r2SCAN+rVV10 predicts that a substrate-free HfO₂ film 6 cation layers thick, cut parallel to the (001) plane of the monoclinic P21/c crystal (NH groups replacing surface oxygen one for one, 1 per 26 Å² on each face) (remark: not checked against measurements; sensitive to the arrangement of H) has a magnitude of the vacuum-level step across the film of 0.00 eV and an ionisation energy minus that of the adsorbate-free film (taken from the bulk valence band edge, mean of both sides) of -1.02 eV.
a collision-limit estimate on ωB97M-V//PBE0-D3(BJ) predicts that the gas-phase reaction TeCl(OiPr) → TeCl + OiPr (remark: not checked against measurements; spin-orbit coupling is treated only roughly) has a log10 of an upper bound on the high-pressure rate constant in s⁻¹ at 200 °C of -6.1, a log10 of an upper bound on the high-pressure rate constant in s⁻¹ at 300 °C of -1.8 and a log10 of an upper bound on the high-pressure rate constant in s⁻¹ at 400 °C of 1.2.